Simulation summary

formula & space group & system & functional & result \\
\hline
hexagonal palladium silicide & P$\bar{6}$2m, no. 189 & mode I cleavage on (10$\bar{1}$0), Fe$_2$P prototype, cleavage between planes spaced 1.49 Å, asymmetric terminations: Pd and Si on one surface, Pd only on the other & r²SCAN & rigid separation energy (at a rigid opening of 1.4 Å) 2.671 J/m²; rigid separation energy (at a rigid opening of 1.9 Å) 3.194 J/m²; rigid separation energy (at a rigid opening of 2.6 Å) 3.545 J/m²; rigid separation energy (at a rigid opening of 3.6 Å) 3.705 J/m²; rigid separation energy (rigidly separated, far apart) 3.750 J/m² \\
tetragonal molybdenum disilicide & I4/mmm, no. 139 & cleavage fracture along a (001) sheet of H_i defects, C11b-type structure, H coverage 2.44 nm⁻² (1 per 4 in-plane primitive cells), neutral supercell, cut across a 1.33 Å interplanar gap, both faces Si-terminated & r²SCAN & rigid separation energy (at a rigid opening of 0.25 Å) 0.397 J/m²; rigid separation energy (at a rigid opening of 0.45 Å) 1.027 J/m²; rigid separation energy (at a rigid opening of 0.57 Å) 1.447 J/m²; rigid separation energy (at a rigid opening of 0.65 Å) 1.728 J/m²; rigid separation energy (at a rigid opening of 0.9 Å) 2.565 J/m²; rigid separation energy (at a rigid opening of 1.4 Å) 3.775 J/m² \\